Simulation summary

formula & system & theory & remark & thermodynamically stable charge state across the entire band gap of Ge [e] \\
\hline
a Ge dangling bond (backed by three Ge) with added Cl near the interface of Al2O3 on Ge(001) & 0.3 Å into the Ge from interface 1, the upper (001) face of Ge against Al2O3 & r²SCAN & one site in one model; shallow levels aren't counted; a lower structure may be missing; the passivant also bonds to other atoms & 0.00 \\